Q: What does RPA@r²SCAN give for ordered Ta0.5Nb0.5B2 (Immm)?
A: The total-energy difference E − E(ordered P6/mmm) is -3.016 meV per atom.